Calculated properties

Within r²SCAN+rVV10, the (1 1 -1) surface of monoclinic SnLi2Se3 in Cc (terminated by a half-occupied layer of Se, with Sn beneath, from the bulk band edges) is found to have an electron affinity (EA) of 5.14 eV. Within r2SCAN, the (010) surface of YSc4O in Cmcm (ending in Y over Sc) is found to have a workfunction of 3.07 eV. The (0 0 1) surface of monoclinic ScSr3Sb3 in P2_1/c (Sr-terminated, with Sb beneath, from the bulk band edges) was studied in HSE06, where its ionisation energy equals 3.62 eV. F on O's site in LiPrO2 in P21/c (site 4e at 0.07 0.63 0.8) was studied in r²SCAN with HSE06 band edges (remark: further charges may be stable), where its unpaired electron number in the q = +1 state equals 0.00 and its unpaired electron number in the q = 0 state equals 1. The (101) surface of TbCo4B4 in P42/nmc (ending in half a plane of Tb2B2 over Co, Co2B3, Co, Co, Co2B3, Co, Tb2B2 and Co) was studied in r2SCAN, where its E_surf equals 2.74 J m⁻². Within r2SCAN, the (10-11) surface of hexagonal zinc(II) oxide in P6_3mc (terminated by a half-occupied layer of Zn, with a half-occupied layer of O, Zn, O, O, a half-occupied layer of Zn, a half-occupied layer of O and 2 Zn beneath and, on the other side, terminated by a half-occupied layer of O, with a half-occupied layer of Zn, Zn, a half-occupied layer of O, a half-occupied layer of Zn and 2 O beneath) is found to have a mean surface excess energy per unit area of 1.58 J m⁻² and a tensile surface stress averaged over both faces and all in-plane directions of -0.7 N/m. The (10-11) surface of hexagonal V5Ge3 in P6_3/mcm (terminated by a half-occupied layer of V, with Ge, V, VGe, V, Ge, 2 V and Ge beneath) was studied in r2SCAN, where its workfunction equals 4.19 eV. The (1 2 1) surface of orthorhombic Cu4Y3Si4 in Immm (Cu-terminated, with Si beneath) was studied in r2SCAN, where its workfunction equals 3.90 eV.